Calculated properties

HSE06 gives interstitial Cr in orthorhombic Sb2Se3 (space group Pnma) (remark: a lower state may be missing; a charge may not be stable; a further charge may be stable; this method missed its lab check) a lowest stable charge of -4 e.

DD-RSH-CAM predicts that interstitial K in Al7BN8 (space group Cm) (an ordered alloy) (remark: a lower state may be missing; the guest may have taken a host atom's site; the carriers may be the host's own; a further charge may be stable; this method missed its lab check) has a lowest stable charge of 0.00 e.

r2SCAN with HSE06 band edges gives Re on Cu's site in Cu2O (space group Pn-3m) a lowest stable charge of -1 e.

DD-RSH-CAM predicts that Pt on Ga's site in GaAl7N8 (space group Cm) (an ordered alloy) has a lowest stable charge of -3 e.